{"formula": "[VO₂(H₂PO₄)(OH)]⁻ anion in water", "case": "tetrahedral, singlet, ligand bound by 1 phosphoryl O, protonated at phosphoryl O ×2; ligand, in any protonation state: phosphate", "xc": "ωB97M-V/SMD//B3LYP-D4 with no outer waters", "HOMO energy [eV]": -10.624, "E(LUMO) (may correspond to a diffuse state) [eV]": 0.400, "implicit-solvent free energy of solvation [kJ mol⁻¹]": -261.4, "dipole moment (origin at the center of mass) [D]": 3.47}
{"formula": "aqueous [Ir(NH3)(H2O)5]³⁺", "case": "octahedral, singlet", "xc": "ωB97M-V/SMD//B3LYP-D4 with no outer waters", "HOMO energy [eV]": -10.516, "E(LUMO) (may correspond to a diffuse state) [eV]": 0.258, "implicit-solvent free energy of solvation [kJ mol⁻¹]": -1964.8, "dipole moment (origin at the center of mass) [D]": 3.76}
{"formula": "aqueous-phase C₆H₁₉N₄⁺", "case": "singlet, protonated at amine N; ligand, in any protonation state: triethylenetetramine", "xc": "ωB97M-V/SMD//B3LYP-D4 with no outer waters", "HOMO energy [eV]": -8.883, "E(LUMO) (may correspond to a diffuse state) [eV]": 1.202, "implicit-solvent free energy of solvation [kJ mol⁻¹]": -255.4, "dipole moment (origin at the center of mass) [D]": 3.25}
{"formula": "[Ce(NH₃)(H₂O)₈]³⁺ in aqueous solution", "case": "tricapped trigonal prismatic, doublet", "xc": "ωB97M-V/SMD//B3LYP-D4 with no outer waters", "HOMO energy [eV]": -9.198, "E(LUMO) (may correspond to a diffuse state) [eV]": 0.155, "implicit-solvent free energy of solvation [kJ mol⁻¹]": -1793.0, "dipole moment (origin at the center of mass) [D]": 7.59}